When an ordered monolayer of the phosphonic acid C11H26NO3P (R-PO(OH)2 → RPO3H* + ½ H2, R = 11-aminoundecyl) on (0001) face of bare ruthenium (3.17 molecules per nm², 1 per cell) is calculated with optB88-vdW on rev-vdW-DF2 geometries (remark: not checked against measurements), the energy change per molecule on reaction of the gas with the uncoated surface (negative if energy is released) is -3.34 eV.

We ran PBE0-D3(BJ)//ωB97X-D3(BJ) on the gas-phase dissociative electron attachment e⁻ + iPr-amd → (CH3)2CHNC(CH3)N⁻ + iPr (parent molecule: the neutral radical of the N,N'-diisopropylacetamidinato ligand) (remark: not checked against measurements) and found that its Eth (thermochemical, 0 K) is 1.25 eV.

When the gas-phase dissociation Co(OMe)⁻ → Co⁻ + OCH3 is calculated with ωB97M-V//ωB97X-D3(BJ) (remark: not checked against measurements), the energy of dissociation at 0 K is 3.24 eV.

When an isolated pair of neutral Hf and Ir atoms (lowest electronic state found, spin-unrestricted) is calculated with scalar-relativistic r2SCAN, the expectation value of S² at a separation of 1 Å is 0.86, the expectation value of S² at a separation of 1.1 Å is 0.81, the expectation value of S² at a separation of 1.2 Å is 0.79, the expectation value of S² at a separation of 1.3 Å is 0.75, the expectation value of S² at a separation of 1.4 Å is 0.75 and the expectation value of S² at a separation of 1.5 Å is 0.76.

When a Zn atom (neighbours O at 1.94, 1.95, 1.98 and 2.02 Å; nearest metal Zn at 2.90 Å; 4.73 Å from the defect) at an O vacancy holding one H (charge 0; as H on metal; the missing O was bonded to 1 Ga and 3 Zn; nearest metals Ga at 1.6 Å, Zn at 2.0 Å, Zn at 2.1 Å, Zn at 2.8 Å and Ga at 3.2 Å) in amorphous Ga-Zn mixed oxide with a molar Ga-to-Zn ratio of 1:5 is calculated with LAK on r2SCAN geometries (remark: not checked against measurements; a learned potential made the glass; the isotropic part lacks core polarization; this form is never the stable one in HSE06), the isotropic value of the ⁶⁷Zn hyperfine A tensor is 7.8 MHz, the ⁶⁷Zn hyperfine principal value (smallest in magnitude) is 7.2 MHz, the ⁶⁷Zn hyperfine coupling Ayy (intermediate-magnitude principal value) is 7.3 MHz and the principal value of A(⁶⁷Zn) with the largest magnitude is 8.7 MHz.

When the reaction O-H* + MoO2Cl2 → O-MoO2Cl* + HCl at a full inhibitor layer of butylphosphonic acid (bound by BuPO3H2 + OH* → PC4H10O3* + H2O; 5.4 per nm²), less one molecule per cell, on amorphous Al2O3 with 7.2 OH/nm² (1.11 nm² cell, gas at 10 Pa) is calculated with transition-state theory on rev-vdW-DF2//r2SCAN+rVV10 (remark: not checked against measurements; a higher saddle may lie on the way; one patch of a glass that a learned potential made; the reference layer relaxed to a lower form; the slab has a lower form; with estimated vibrations), the log10 of the net rate per site in s⁻¹ at 250 °C, for this reaction in the absence of competing ones is -2.2, the log10 of the net rate per site in s⁻¹ at 400 °C, for this reaction in the absence of competing ones is -2.0 and the log10 of the net rate per site in s⁻¹ at 550 °C, for this reaction in the absence of competing ones is -1.8.

When an As-on-N substitution (AsN) in β-silicon nitride (on the N site with 3 Si neighbours at a mean 1.74 Å, net spin 1 μB at charge -1 and 0 μB at charge -2, in a metastable form at charge -2) is calculated with DD-r2SCAN + one-dimensional multiphonon theory with HSE06 coupling (remark: one charge is never the lowest (negative U); such values missed their lab check badly, and real capture can be far faster), the direct MPE electron capture cross section at 300 K (initial charge -1) is 2.1e-17 cm².

We ran DFT (PBEsol) on H at the Ru(0001)/TiN(111) coincidence interface with N-terminated TiN (one solute atom per 1.01 nm², matched at 16:13 surface cells, rotated by 13.9°, TiN strained by 0.3% and 0.3%) (remark: not checked against measurements; an idealized interface, with no sites tried inside the TiN) and found that its min E_seg vs. interstitial solute in bulk Ru (E_seg < 0: segregation favored) is 0.04 eV.

When loss of one I atom from adsorbed SiF2I2 to the surface, forming SiF2I* and I*, on Si-terminated TiSi2 (C54) (111) is calculated with optB88-vdW//rev-vdW-DF2 (remark: the same calculation in rev-vdW-DF2 missed its lab check), the intrinsic activation energy of the surface step, from the adsorbed reactant is 0.22 eV and the ETS relative to the gas-phase reactant is -0.36 eV.

We ran scalar-relativistic MP2 on an isolated Cr⁰–Pt⁰ atom pair (lowest electronic state found, spin-unrestricted) (remark: unlike r2SCAN's) and found that its Nα − Nβ at R = 1.5 Å is 2.

We ran RPBE//rev-vdW-DF2 on the elementary step IrHF5* → IrF5* + H* at the Al/Ir-terminated (110) surface of IrAl and found that its intrinsic activation energy of the surface step, from the adsorbed reactant is 0.09 eV.

We ran CCSD(T)//ωB97X-D3(BJ) on the gas-phase dissociation GaHMe → GaMe + H (remark: not checked against measurements) and found that its BDE(0 K) is 1.56 eV.

We ran HSE06 hybrid DFT on diffusion of interstitial Ta in HZO (Pc) (an ordered alloy, path: the lowest for long-range travel along one line, charge +2) (remark: not checked against measurements) and found that its E_mig is 2.78 eV.

When gaseous BCl3(PMe3) (name: trichloro(trimethylphosphine)boron) is calculated with binary-encounter-Bethe (BEB) theory on Hartree-Fock orbitals with an ωB97M-V threshold (remark: not checked against measurements), the ⟨σ_ion v⟩ for Maxwellian electrons at kT_e = 2 eV is 4.4e-16 m³/s, the ⟨σ_ion v⟩ for Maxwellian electrons at kT_e = 3 eV is 4e-15 m³/s, the ⟨σ_ion v⟩ for Maxwellian electrons at kT_e = 5 eV is 2.8e-14 m³/s and the ⟨σ_ion v⟩ for Maxwellian electrons at kT_e = 10 eV is 1.5e-13 m³/s.

We ran r2SCAN meta-GGA on O trapped at a vacancy of Ir in IrSi (Pnma) (O next to 2 Si and 1 Ir) and found that its shortest oxygen-silicon distance is 1.74 Å, its shortest oxygen-iridium distance is 2.13 Å and its distance from O to the nearest ideal Ir lattice site (vacant) is 1.16 Å.

We ran r2SCAN meta-GGA on an O atom (bonded to 1 In and 2 Ga; 3.47 Å from the defect) at an O vacancy holding one H (charge -1; as H on metal; the missing O was bonded to 2 In and 1 Zn; nearest metals In at 1.6 Å, In at 1.8 Å, Zn at 2.2 Å, Zn at 2.6 Å and In at 3.4 Å) in amorphous InGaZnO4 of low density (5.24 g/cm³) (remark: not checked against measurements; a learned potential made the glass; metals trap two of the electrons, and in HSE06 such forms are almost never as stable as charge +1; without the cell's charged background, about 0.2 eV higher per unit of positive charge; with the core hole its sign may differ) and found that its initial-state contribution to the O 1s binding energy shift from the average over O atoms in the defect-free film is 0.12 eV and its O 1s binding energy shift without final-state effects, relative to the same atom in the absence of the defect is 0.06 eV.

We ran RPBE on a Co-on-Al substitution (CoAl) in scandium trialuminide (Pm-3m) (remark: it's magnetic in only some functionals) and found that its μ_Co of the defect atom (local, > 0 if aligned with the cell moment) is 0.78 μB.

When an O atom (bonded to 3 Ga; 2.43 Å from the defect) at an O vacancy holding one H (charge +1; as H on metal; the missing O was bonded to 4 Ga; nearest metals Ga at 1.8 Å, Ga at 2.1 Å, Ga at 2.2 Å, Ga at 2.3 Å and Ga at 3.4 Å) in amorphous Ga2O3 (a-Ga2O3) is calculated with HSE06 on r2SCAN geometries (remark: such values missed their lab check; a learned potential made the glass), the ¹⁷O quadrupole coupling constant (C_Q) is 6.16 MHz.

We ran HSE06 hybrid DFT on Sb on Zr's site in monoclinic ZrO2 (P21/c) (charge 0, spin 1/2, about C1 symmetry, nucleus: O with 3 Zr at 2.15 to 2.27 Å and 1 Sb at 2.28 Å, 2.28 Å from the atom with the most spin) (remark: this charge is never the stable one) and found that its p-projected spin magnetization within the atom's PAW sphere is 0.044 electrons.

We ran r2SCAN meta-GGA on interstitial Hf (Hf_i) in monoclinic hafnium oxide (P21/c) (net spin 1 μB at charge +1 and 0 μB at charge 0, in a metastable form at charge 0) (remark: this method missed its lab check) and found that its (+/0) defect level above the top of the valence band is 3.91 eV and its (+/0) defect level below the bottom of the conduction band is 0.68 eV.

When CHCHCH2O(ads) → CCHCH2O(ads) + H(ads) on the Co(0001) surface is calculated with rev-vdW-DF2 (remark: not checked against measurements), the reaction energy for separately adsorbed reactants and products is -0.29 eV.

We ran ωB97M(2) with measured sublimation enthalpies on the reaction MoO2(acac)2(g) + 2 O2(g) → Mo(s) + 10 CO(g) + 7 H2(g) (acac: acetylacetonate) (remark: the same calculation in ωB97M-V missed its lab check) and found that its ΔrH(298 K) is 1.88 eV.

When a C-on-Te substitution (CTe) in rhombohedral germanium telluride is calculated with DD-RSH-CAM, the nearest-neighbour distance dNN of C (neighbour: Ge), charge -2 is 2.06 Å and the C off-site displacement, q = -2 is 0.59 Å.

When the 180° domain wall on (21-30) in wurtzite CdS (an IDB* with a kink every 2½ cells, whose step moves those kinks, at -3% biaxial strain across the polar axis) is calculated with HSE06 on r2SCAN+rVV10 geometries (remark: not checked against measurements; small changes of the gap are unreliable), the computed Eg (of a single domain, on the supercell's k-mesh) is 2.11 eV, the computed Eg (with the walls, on the supercell's k-mesh) is 2.15 eV, the ΔE_VBM relative to a single domain is 0.02 eV and the ΔEc relative to a single domain is 0.05 eV.

We ran r2SCAN meta-GGA on an In-on-Zn substitution neighboring a Mg-on-Zn substitution (InZn–MgZn) in zincite (zinc oxide) (charge +1, atom: Mg with 4 O at 1.94 to 1.99 Å, part of the defect) and found that its QTAIM atomic charge of Mg in the ground state is 1.66 e.

We ran ωB97M-V//PBE0-D3(BJ) on the gas-phase reaction Ru(EtCp)Me(CO)2 → Ru(EtCp)(CO)2 + Me (remark: not checked against measurements) and found that its BDE_298 is 233.2 kJ/mol, its ΔrG (298 K, 1 bar) is 183 kJ/mol, its ΔrG (500 K, 1 bar) is 149 kJ/mol and its ΔrG (700 K, 1 bar) is 115 kJ/mol.

We ran DFT-LDA on La–Ti co-doped polar o-phase Hf0.5Zr0.5O2 (Pca2_1) with La on 6.25% and Ti on 3.12% of cation sites, compensated by vacancies on 1.56% of O sites (stress-free, one quasi-random Zr15Hf14La2TiO63 cell) (remark: not checked against measurements) and found that its a lattice parameter is 5.212 Å, its cell length b is 5.019 Å and its c-axis length is 5.053 Å.

We ran ωB97X-D3(BJ) on gaseous P(O)H2⁻ (singlet, anion of: dihydridooxophosphorus) and found that its charge on the P atom from Hirshfeld population analysis (HPA) is -0.19 e, its charge on the O atom from Hirshfeld population analysis (HPA) is -0.59 e and its Hirshfeld charge q(H) per atom is -0.11 e.

We ran optB88-vdW//rev-vdW-DF2 on surface-bound HCN on aluminum-terminated Al3Ta(110) (remark: the same calculation in rev-vdW-DF2 missed its lab check) and found that its adsorbate binding energy (negative = attractive) is -1.31 eV and its formation energy taking CH4(g), NH3(g) and H2(g) as reference states is 1.79 eV.

We ran HISS on O vacancy with added H near the amorphous SiO2/amorphous InGaZnO4 interface (model 2) (1.2 Å into the amorphous InGaZnO4 from interface 1) (remark: one site in one model; one charge is only metastable; the glass itself may hold the carrier; the passivant doesn't stay bonded at the defect; the defect moves or rebonds away from this site; an unsure charge correction; its depth differs with its charge; the same calculation in HSE06 missed its lab check) and found that its (+3/+1) charge transition level above the VBM of amorphous InGaZnO4 is 3.78 eV.

When a substrate-free layer, 2.36 nm thick, parallel to the (001) plane of niobium arsenide (I41md) (16 atomic layers, unlike faces with the top one Nb-terminated, 300 K, current along the less conductive in-plane <100> axis) is calculated with r2SCAN meta-GGA (remark: not checked against measurements; magnetic here, unlike the bulk, perhaps spuriously), the width-normalized ballistic conductance at ΔEF = -0.2 eV is 8.65 G₀/nm, the width-normalized ballistic conductance at ΔEF = -0.1 eV is 7.07 G₀/nm, the width-normalized ballistic conductance at ΔEF = +0.1 eV is 5.23 G₀/nm and the width-normalized ballistic conductance at ΔEF = +0.2 eV is 5.01 G₀/nm.

We ran transition-state theory on r2SCAN+rVV10 (no better than guessing on published processes) on the initial uptake of tricarbonyl(trimethylenemethane)ruthenium after the inhibitor (dimethylamino)trimethylsilane (100 Pa; a layer with a one-molecule gap in each cell wherever it stays) on bare Ru(0001) versus amorphous Si2N2O with 1.7 NH2, 3.4 OH and 3.4 NH per nm² (precursor at 10 Pa) (remark: this method missed its lab check on sticking probabilities; first steps on ideal surfaces, not a film's selectivity; one patch of a glass that a learned potential made; the slab has a lower form; this approach missed its lab check on selectivity; uptake on Ru(0001) may be too high; uptake on Si2N2O may be too low) and found that its log10 of the Ru(0001)/Si2N2O uptake rate ratio at 150 °C is 20.1, its log10 of the Ru(0001)/Si2N2O uptake rate ratio at 250 °C is 17.0 and its log10 of the Ru(0001)/Si2N2O uptake rate ratio at 350 °C is 14.9.